DFT results

[r2SCAN] hexagonal Ti3N [P6322, No. 182], neutral Ti self-interstitial, supercell size: 24 atoms, chemical potential limit: N-rich (remark: doubtful): E_f = 5.10 eV
[r2SCAN] (10-10) hexagonal InAu surface [P63/mmc, No. 194], 7.4 Å thick film: mean nearest-neighbor separation = 2.785 Å, slab thickness d between the centres of the outermost atoms = 5.713 Å, minimum distance between any two atoms = 2.784 Å
[vdW-DF-cx] cubic ordered Ta0.5Nb0.5W [F-43m, No. 216], substitutional Zr on the Nb site, site fraction 1/8 (remark: doubtful: it includes the strain energy of another functional's geometry): substitution energy E_sub = 0.62 eV
[PBEsol+SOC] orthorhombic HgRh2Pd2La [Imm2, No. 44]: near-Fermi-level density of states (DOS, window half-width ≈ 0.4 eV) = 1.005 states/eV per atom
[MS0] tetragonal Al2AgSc2 [P4/mbm, No. 127], substitutional Au on the Ag site, site fraction 1/6: near-Fermi-level density of states (DOS, window half-width ≈ 0.4 eV) = 0.622 states/eV per atom
[HSE06+D3(BJ)] trigonal Sn3Ta2SSe9 [P3m1, No. 156], neutral Ta vacancy (site 1 of 2), 45-atom simulation cell, with respect to the elemental phases (remark: doubtful: it includes the strain energy of another functional's geometry): E_f = 3.70 eV
[r²SCAN+rVV10+SOC] (100) tetragonal InNbTa surface [I4mm, No. 107], 3.5 Å thick film: near-Fermi-level density of states (DOS, window half-width ≈ 0.2 eV) = 1.392 states/eV per atom
[BEEF-vdW] (100) tetragonal ordered Mg0.2Cd0.8Se surface [I-4, No. 82], 19.1 Å thick film (remark: doubtful: it includes the strain energy of another functional's geometry): surface energy γ = 0.61 J/m^2
[r²SCAN+D3(BJ)] TaW3S8 [Imm2], P substituting for S (site 4 of 4), 1 in 16: lattice parameter a = 3.210 Å, lattice constant b = 24.51 Å, c-axis length = 5.570 Å, ⟨d⟩ from the doped site to its 3 NNs = 2.423 Å, volume change per atom = -0.057 %
[HSE06] MnP-type PdSi, substitutional Mn on the Pd site, site fraction 1/16: near-Fermi-level density of states (DOS, window half-width ≈ 0.4 eV) = 0.211 states/eV per atom
[PBEsol] Cu2YLiP2, thin (10-10)-oriented layer, thickness ≈ 14 Å: lattice parameter a = 3.936 Å, lattice constant b = 6.474 Å, mean nearest-neighbor separation = 2.384 Å, vertical height h between the lowest and highest atoms = 12.47 Å
[r2SCAN] orthorhombic WTe2 [Pmn21, No. 31], freestanding sheet, 1L: near-Fermi-level density of states (DOS, window half-width ≈ 0.2 eV) = 0.132 states/eV per atom
[N12] tetragonal Hf2Si [I4/mcm, No. 140]: near-Fermi-level density of states (DOS, window half-width ≈ 0.4 eV) = 0.497 states/eV per atom
[HSE06] (11-20) rhombohedral MnSc2MgO6 surface [R-3, No. 148], 7.9 Å thick film: largest single-site spin moment (m_max) = 2.736 Bohr magnetons
[r2SCAN] tetragonal ordered Ba0.5Ca1.5Ag2SeTeF2 [I4mm, No. 107]: electron effective mass = 0.29 m_0
[MACE-MPA-0 (machine-learned potential)] tetragonal AgMgSr6 [I4/mmm, No. 139]: Voigt–Reuss–Hill shear modulus = 8.42 GPa, Hill Young's modulus E_H = 21.29 GPa, elastic stiffness coefficient c11 = 21.23 GPa, elastic stiffness coefficient c12 = 11.65 GPa, elastic stiffness coefficient c13 = 11.48 GPa, elastic stiffness coefficient c33 = 24.34 GPa
[HSE06] SrZrSe3 [Pnma], Cl substituting for Se (next to 3 Zr), 1 in 24: theoretical largest spacing between adjacent energy levels near the Fermi level = 0.697 eV, theoretical energy gap between occupied and unoccupied states = 0.000 eV
[HSE06] orthorhombic MnSeO4 [Pnma, No. 62], substitutional N on the O site (2-fold site), 6.25% N-doped (remark: not the ground state): lattice parameter a = 9.096 Å, lattice constant b = 7.060 Å, c-axis length = 5.014 Å, average distance from the impurity site to its closest neighbour = 1.670 Å, volume change per atom = -2.540 %
[PET-OMAD-S (machine-learned potential)] InGaS2 [C2/c], (100) surface, 11.7 Å film: surface energy γ = 0.07 J/m^2
[PBEsol] orthorhombic Sc2Ba2O5 [Ima2, No. 46], neutral Sc vacancy (4-fold site), 36-atom simulation cell, with respect to the elemental phases: E_f = 11.41 eV
[HISS] orthorhombic Nb4TaSr2CO8 [Fmm2, No. 42], intermediate pair configuration: near-Fermi-level density of states (DOS, window half-width ≈ 0.4 eV) = 0.112 states/eV per atom
[r2SCAN] tetragonal TaCs2OCl5 [I4mm, No. 107], neutral O vacancy, 36-atom simulation cell: mean radial shift ⟨Δr⟩ of the defect's first neighbours (negative if inward) = 0.504 Å, largest displacement of a host atom = 0.590 Å
[HSE06] (100) tetragonal Al4CoRu3 surface [I4/mmm, No. 139], 6.2 Å thick film: theoretical band gap E_g = 0.00 eV
[r²SCAN+D3(BJ)-ATM] (010) monoclinic ordered InAs0.2Sb0.8 surface [Cm, No. 8], 6.8 Å thick film: ionization potential = 4.87 eV